Computed values

monoclinic BaSrCd2F8 (space group Cm) | DFT-PBEsol | ΔHf -2.99 eV atom⁻¹
LiSrP (space group P-6m2) | PBEsol+D3 | ΔHf -0.97 eV atom⁻¹
monoclinic Lu2Ti2O7 (space group C2/m) | DFT (LDA) (remark: doubtful: it includes the strain energy of another functional's geometry) | ΔHf -3.61 eV atom⁻¹
tetragonal B2NP (space group P-4m2) | DFT (LDA) (remark: doubtful: it includes the strain energy of another functional's geometry) | ΔHf -0.56 eV atom⁻¹